DFT results

BaAuSn3 (I4mm), (100)-oriented surface, slab: large
functional: r2SCAN
ΔE_O* (r2SCAN): -0.442 eV

RbZnBr3 (P2_1)
functional: r2SCAN
average volume per atom: 38.3 A^3/atom

Li2CuGa3 (C2/c)
functional: r2SCAN
formation energy from the elements: -0.26 eV/atom

Rb2Sb4S7 (P2_1/c), (10-2)-oriented surface
functional: r2SCAN
surface energy σ: 0.14 J/m²

alpha-NaAlO2, no spin
functional: r²SCAN+rVV10
average volume per atom: 9.3 A^3/atom

InZr4N3 (P6_3/mmc), (10-10)-oriented surface
functional: r2SCAN
E_vac − EF: 3.11 eV

Hf4AlC3 (P63/mmc), (10-10) surface
functional: r2SCAN
surface energy σ: 2.12 J/m²

SrLa17Sc6O36 (P1), (001)-oriented surface
functional: r2SCAN
surface energy σ: 1.01 J/m²